According to optB86b-vdW, Hf2TiSe3S3 (P1) (remark: doubtful: it includes the strain energy of another functional's geometry) has a ΔH_mix relative to Hf₂TiSe₆ (R-3) and Hf₂TiS₆ (R-3) of 1.366 meV/atom.